Crystal; Symmetry; System; Functional; Remark; Result
Mo2NiW3; Amm2, no. 38; -; r²SCAN+rVV10; -; DOS within ~0.2 eV of E_F 0.737 states/eV per atom
CoIr; Pnma, no. 62; -; r²SCAN+rVV10; -; "DOS within ~0.2 eV of E_F 1.058 states/eV per atom; near-E_F spin polarization 0.44 %; largest single-site spin moment (m_max) 1.888 μ_B"
CoPtGe4; R-3m; (11-20) surface, 6.1 Å film; r²SCAN; -; DOS within ~0.2 eV of E_F 0.564 states/eV per atom
Al2Ta3; P4/mbm, no. 127; (100) surface, 10.4 Å thick; MGGAC; -; DOS within ~0.2 eV of E_F 0.601 states/eV per atom
Ti5Au2Al; I4/mmm; (100) surface, 10.0 Å film; HSEsol; -; DOS within ~0.2 eV of E_F 0.625 states/eV per atom
AuLaPtSi2; P4/nmm, no. 129; (100) surface, 10.8 Å thick; HSE; -; DOS within ~0.2 eV of E_F 0.381 states/eV per atom
MoS3TaTe; P2/m, no. 10; isolated sheet, layer count 3; HSE; -; DOS within ~0.2 eV of E_F 0.336 states/eV per atom
Co2NiW; I-4m2, no. 119; -; HSE12s; -; "DOS within ~0.2 eV of E_F 0.333 states/eV per atom; near-E_F spin polarization 7.05 %; largest single-site spin moment (m_max) 2.330 μ_B"
MoNb2W2; Fmm2, no. 42; (110) surface, 6.5 Å thick; r²SCAN; -; DOS within ~0.2 eV of E_F 0.967 states/eV per atom
CaPt4Sn2Y; P-6m2, no. 187; (11-20) surface, 4.5 Å thick; HSE; doubtful; DOS within ~0.2 eV of E_F 0.472 states/eV per atom
AgAl5; P-3m1, no. 164; (10-10) surface, 7.4 Å thick; r²SCAN; doubtful; DOS within ~0.2 eV of E_F 0.341 states/eV per atom
Co3Mn3Si2; R3m, no. 160; (11-20) surface, 3.9 Å thick; HSE; -; "DOS within ~0.2 eV of E_F 0.228 states/eV per atom; largest single-site spin moment (m_max) 4.251 μ_B"